* monoclinic ZrO2, C interstitial, net spin 1 μB at charge +3 and 0 μB at charge +2, in a metastable form at charge +3: HISS (remark: one charge is never the lowest (negative U); the host also self-traps holes; such barriers missed their lab check, and real ones can be far lower) classical capture barrier from the configuration-coordinate curves (hole capture at charge +2) 0.00 eV, Marcus capture barrier (hole capture at charge +2) 0.00 eV